DFT results

With revTPSS, we obtain for CuV2S4 (space group Fd-3m) a formation enthalpy of -0.75 eV atom⁻¹.
Calculations on C14 CaMg2 with r²SCAN+D3 yield a formation enthalpy of -0.13 eV atom⁻¹. Experimentally, it has a formation enthalpy of -40.2 kJ/mol (Laves phase, 298 K, Sn solution calorimetry).
With LDA, we obtain for cubic Laves phase YFe2 a formation enthalpy of -0.02 eV atom⁻¹.
Calculations on marcasite-type osmium diphosphide with r²SCAN+rVV10, corrected for spin-orbit coupling yield a formation enthalpy of -0.59 eV atom⁻¹. Experiment gives it a formation enthalpy of -33 kcal/mol, or -0.477 eV/atom (298 K).
Calculations on γ′-tetrairon nitride with optB88-vdW yield a formation enthalpy of -0.08 eV atom⁻¹. Measurements on it find a formation enthalpy of -11.088 kJ/mol (298 K).
Calculations on Zr5Ge3 (space group P6_3/mcm) with r²SCAN+D4 yield a formation enthalpy of -0.88 eV atom⁻¹.
With rVV10, we obtain for BaB6 (space group Pm-3m) a formation enthalpy of -0.46 eV atom⁻¹. In experiments on it, the formation enthalpy is -79.6 kcal/mol (298 K).
Calculations on Pb5(PO4)3Cl (space group P63/m) with HSEsol yield a formation enthalpy of -1.96 eV atom⁻¹.
Calculations on CeSn3 (space group Pm-3m) with optB88-vdW yield a formation enthalpy of -0.54 eV atom⁻¹. Experimentally, it has a formation enthalpy of -49.08 kcal/mol (AuCu3 type, 298 K, DTA).
Calculations on spinel CdCr2S4 (space group Fd-3m) with PBE+U yield a formation enthalpy of -0.77 eV atom⁻¹.
Calculations on c-zirconium(IV) nitride with PBE0 yield a formation enthalpy of -1.64 eV atom⁻¹.
With PBEsol, we obtain for LiBO2 (space group P21/c) a formation enthalpy of -2.42 eV atom⁻¹. When it is measured, the formation enthalpy is -1019.2 kJ/mol (298.15 K).